Simulation summary

Compound, Space group, Case, expt., Functional, Remark, Result
tetragonal Cs3RhO4, "I4/mmm, #139", -, -, SCAN, "doubtful: the run may have ended in a false, metastable or unconverged electronic or spin state", DOS within ~0.2 eV of EF 1.451 states/eV per atom; largest on-site spin moment 0.000 μ_B
trigonal VMoS3Se, "P3m1, #156", -, -, rVV10, -, stiffness matrix element C13 13.72 GPa; stiffness matrix element C33 55.45 GPa; stiffness matrix element C44 10.98 GPa; largest on-site spin moment 0.808 μ_B; Voigt-Reuss-Hill Poisson ratio ν_VRH 0.262
tetragonal Al5SiTe4, "I4/m, #87", -, -, r²SCAN+SOC, -, DOS within ~0.2 eV of EF 0.264 states/eV per atom
trigonal HgInTeI, "P3m1, #156", +0.8% biaxial strain in the (0001) plane, -, MACE-MPA-0+D3(BJ) (machine-learned potential), -, E_strain 0.614 meV atom⁻¹; mean biaxial stress (tension positive) 0.341 GPa
TiV3SSe7, Pm, -, -, HSE06+D3(BJ), -, largest on-site spin moment 1.310 μ_B
SiC, P3m1, +2% biaxial strain in the (11-20) plane, "unstrained SiC (alpha, wurtzite, P63mc): electron mass 0.6 m_e (300 K)", revTPSS, -, average electron effective mass 0.34 mₑ
orthorhombic SnZn4O5, "Immm, #71", -, -, r2SCAN, -, density 6.891 g cm⁻³; average nearest-neighbor distance 2.097 Å; a 3.054 Å; b-axis lattice constant 4.512 Å; lattice constant c 16.10 Å; average of the 6 shortest interatomic distances from the Sn site 2.418 Å
monoclinic Sc4PAsBi2, "P2/m, #10", -, -, WC, doubtful: it includes the strain energy of another functional's geometry, formation energy per atom -1.1 eV per atom
Mg3Al2SiO8, Cm, +1% biaxial strain in the (010) plane, -, HSE06, -, calculated bandgap 5.3 eV
orthorhombic Ca2Ir2Al, "Immm, #71", -, -, r2SCAN, -, a 3.962 Å; b-axis lattice constant 5.702 Å; lattice constant c 9.072 Å; density 7.966 g cm⁻³; average nearest-neighbor distance 2.712 Å; shortest bond length from Ir to its first coordination sphere 2.514 Å
orthorhombic chromium disilicide, "Fddd, #70", -, "CrSi2 (hexagonal): band gap 0.35 eV (indirect, optical measurements)", HSE06, "doubtful: the k-points may have missed a band edge, or a crossing of bands", calculated bandgap 0.8 eV
hexagonal La2NiCuGe2, "P-6m2, #187", -, -, PBEsol, -, a 4.161 Å; lattice constant c 8.392 Å; density 7.198 g cm⁻³; average nearest-neighbor distance 2.649 Å
rhombohedral TaTiCo3Cu, "R3m, #160", -, -, r2SCAN, -, cell volume per atom 12 Å^3/atom
rhombohedral butter of arsenic, "R-3, #148", at 1.5 GPa, -, evGW0@r²SCAN, -, calculated bandgap 6.2 eV
tetragonal NiInGaTe4, "I-4, #82", -, -, MACE-MPA-0 (machine-learned potential), -, lowest ω_opt(Γ) (< 0 if imaginary) 53.32 1/cm
Zr8CoNiGa2, P422, -, -, HSE06, -, cell volume per atom 19 Å^3/atom
trigonal MgBe2Zn3Te6, "P3m1, #156", -, -, PBEsol, -, hole eff. mass (directional harmonic avg.) 0.311 mₑ
stannite Cu2ZnSiTe4, -, -1.5% uniaxial strain along [110], -, PBEsol, -, E_strain 1.496 meV atom⁻¹; longitudinal stress in uniaxial tension (+) or compression (−) -1.075 GPa
triclinic Ge6H16O4P2, "P-1, #2", -, -, GAM, doubtful: it includes the strain energy of another functional's geometry, formation energy per atom -0.3 eV per atom
tetragonal Sc4RuCo, "I422, #97", at 4 GPa, -, HSE06, -, stiffness matrix element C33 214.4 GPa; stiffness matrix element C44 4.15 GPa; Voigt-Reuss-Hill Poisson ratio ν_VRH 0.410; aggregate compressional wave velocity VP 5.255 km s⁻¹; vt (polycrystal) 2.053 km s⁻¹; Debye temperature derived from elastic moduli 262.0 K
orthorhombic magnesium tetraboride, "Pnma, #62", +2.4% biaxial strain in the (001) plane, -, HSE06, -, calculated direct band gap 0.907 eV; hole eff. mass (directional harmonic avg.) 0.202 mₑ; E_strain 9.759 meV atom⁻¹; mean biaxial stress (tension positive) 7.296 GPa
GaB3N4, Imm2, at 4 GPa, -, GFN1-xTB (tight binding), doubtful, hole eff. mass (directional harmonic avg.) 1.571 mₑ
tetragonal YCo2Si2, "I4/mmm, #139", at 5 GPa, -, HSE06, -, DOS within ~0.2 eV of EF 0.220 states/eV per atom
monoclinic MgPb2SnTe3S, "Pm, #6", -, -, mTASK, -, average electron effective mass 0.20 mₑ